Computed values

We ran HSE06 on a neutral He interstitial in orthorhombic RbC [Pnma, orthorhombic] (32-atom simulation cell, Rb-rich chemical potentials) and found that its defect formation energy is 0.28 eV.